First-principles data

| compound | symmetry | system | functional | calculated band-gap energy [eV] | expt. |
|---|---|---|---|---|---|
| InAu2ZnGa | P3m1 | - | PBEsol+D3(BJ) | 0.00 | - |
| CeOHI | R-3m, rhombohedral | - | HSE06+D3(BJ) | 1.67 | - |
| zincblende gallium arsenide | F-43m, cubic | - | HSE06 | 1.39 | band gap = 1.42 eV (300 K) |
| K3NaMoWO8 | P3m1 | - | DD-r2SCANH | 8.37 | - |
| Cu$_{5}$As | Cmmm, orthorhombic | at the lattice parameters of Fe$_{5}$As | rMS-RPBEl | 0.00 | - |
| YbCd$_{2}$Sb$_{2}$ | P-3m1, trigonal | - | LDA (VWN) | 0.00 | - |
| Mg2Zn3CdSe2Te4 | C2 | - | HSE06 | 2.08 | - |
| ZnC$_{4}$H$_{4}$S$_{4}$ | C2, monoclinic | - | HSE06 | 3.28 | - |